Simulation summary

Compound, Case, Method, Remark, Result
amorphous Ga-Zn oxide (Ga:Zn = 1:5), "Zn atom (neighbours O at 2.00, 2.01, 2.02 and 2.16 Å; H at 1.77 Å; nearest metal Zn at 2.92 Å; 1.77 Å from the defect) at interstitial H (charge -1; as H on metal; nearest metals Zn at 1.8 Å, Zn at 1.8 Å, Zn at 2.6 Å, Zn at 2.8 Å and Zn at 2.8 Å)", r2SCAN ΔSCF, "not checked against measurements; a learned potential made the glass; usually not the lowest form at this charge; without the cell's charged background, about 0.2 eV higher per unit of positive charge", core-level Zn 2p binding-energy shift (relative to its element's mean in the defect-free film) -0.49 eV
a-Ga-Zn-O (cation ratio Ga:Zn = 5:1), "Zn atom (neighbours O at 1.89, 1.95, 2.03 and 2.08 Å; nearest metal Ga at 2.99 Å; 3.84 Å from the defect) at interstitial H (charge +1; as a hydroxyl; nearest metals Ga at 2.3 Å, Zn at 2.3 Å, Ga at 2.7 Å, Ga at 3.0 Å and Ga at 3.6 Å)", r2SCAN ΔSCF, "not checked against measurements; a learned potential made the glass; without the cell's charged background, about 0.2 eV higher per unit of positive charge", core-level Zn 2p binding-energy shift (relative to its element's mean in the defect-free film) -0.05 eV
amorphous In-Ga-Zn oxide (In:Ga:Zn = 1:1:2), "Zn atom (neighbours O at 2.00, 2.07, 2.15 and 2.34 Å; H at 1.64 Å; nearest metal In at 3.02 Å; 1.64 Å from the defect) at an O vacancy holding one H (charge -1; as H on metal; the missing O was bonded to 1 In and 3 Zn; nearest metals Zn at 1.7 Å, In at 1.8 Å, Zn at 2.2 Å, Zn at 2.5 Å and Zn at 3.5 Å)", HSE06 ΔSCF on r2SCAN geometries, "not checked against measurements; a learned potential made the glass; it may ionize in a larger cell; metals trap two of the electrons, and in HSE06 such forms are almost never as stable as charge +1; without the cell's charged background, about 0.2 eV higher per unit of positive charge", core-level Zn 2p binding-energy shift (relative to its element's mean in the defect-free film) 0.00 eV
a-In-Zn-O (cation ratio In:Zn = 2:1), "Zn atom (with a share of the trapped electrons; neighbours O at 2.01, 2.04 and 2.09 Å; nearest metal In at 2.84 Å; 1.75 Å from the defect) at an O vacancy holding one H (charge -1; as H on metal; the missing O was bonded to 2 In and 2 Zn; nearest metals Zn at 1.8 Å, In at 1.8 Å, Zn at 2.3 Å, In at 2.3 Å and Zn at 3.3 Å)", r2SCAN ΔSCF, "not checked against measurements; a learned potential made the glass; the structure isn't a minimum in HSE06; it may ionize in a larger cell; metals trap two of the electrons, and in HSE06 such forms are almost never as stable as charge +1; without the cell's charged background, about 0.2 eV higher per unit of positive charge", core-level Zn 2p binding-energy shift (relative to its element's mean in the defect-free film) -0.15 eV
a-Ga-Zn-O (cation ratio Ga:Zn = 1:2), "Zn atom (with a share of the trapped electrons; neighbours O at 1.98, 2.10 and 2.16 Å; nearest metal Zn at 2.37 Å; 3.68 Å from the defect) at interstitial H (charge -1; as a hydroxyl; nearest metals Ga at 2.3 Å, Zn at 2.4 Å, Ga at 2.6 Å, Ga at 2.7 Å and Zn at 2.8 Å)", LAK ΔSCF on r2SCAN geometries, "not checked against measurements; a learned potential made the glass; it may ionize in a larger cell; metals trap two of the electrons, and in HSE06 such forms are almost never as stable as charge +1; without the cell's charged background, about 0.2 eV higher per unit of positive charge", core-level Zn 2p binding-energy shift (relative to its element's mean in the defect-free film) -0.71 eV
Al2O3 on InGaZn4O7 (both amorphous), Zn atom (bonded to 3 O at 2.03 to 2.10 Å and 1 C at 2.05 Å; bonded to the added C; 1.1 Å into the amorphous InGaZn4O7 from the interface) at C on O's site with added H (charge -1; 1.6 Å into the amorphous InGaZn4O7 from the interface) in a stack, HSE06 ΔSCF, atoms' shifts narrowly missed their lab check; one small model of the interface, core-level Zn 2p binding-energy shift (relative to the mean line inside the amorphous InGaZn4O7 without the defect) -0.64 eV
amorphous phase of In-Ga-Zn-O with 1:3:2 cation stoichiometry, "Zn atom (neighbours O at 2.03 and 2.11 Å; H at 1.58 Å; nearest metal Zn at 2.48 Å; 1.58 Å from the defect) at an O vacancy with one H 2.6 Å away (charge -1; as H on metal; the missing O was bonded to 1 Ga and 3 Zn; the metals nearest to the vacant site are Ga at 1.5 Å, Zn at 1.7 Å, Zn at 1.8 Å, Zn at 3.0 Å and Ga at 3.3 Å)", HSE06 ΔSCF on r2SCAN geometries, "not checked against measurements; a learned potential made the glass; metals trap two of the electrons, and in HSE06 such forms are almost never as stable as charge +1; without the cell's charged background, about 0.2 eV higher per unit of positive charge", core-level Zn 2p binding-energy shift (relative to its element's mean in the defect-free film) 0.41 eV
amorphous InGaZnO4 of low density (5.24 g/cm³), metal atom (of those within 4 Å) whose 1s level changes most at interstitial H (charge +1), LAK ΔSCF on r2SCAN geometries, "not checked against measurements; a learned potential made the glass; without the cell's charged background, about 0.2 eV higher per unit of positive charge; some sites include a lasting rearrangement of the glass", "core-level Zn 2p binding-energy shift (relative to its element's mean in the defect-free film, mean over 16 sites where that is Zn) 0.33 eV; core-level Zn 2p binding-energy shift (relative to its element's mean in the defect-free film, lowest of 16 sites where that is Zn) -0.15 eV; core-level Zn 2p binding-energy shift (relative to its element's mean in the defect-free film, highest of 16 sites where that is Zn) 0.96 eV; core-level Zn 2p binding-energy shift (relative to its element's mean in the defect-free film, mean over the 12 sites where it's bonded to 4 O) 0.25 eV"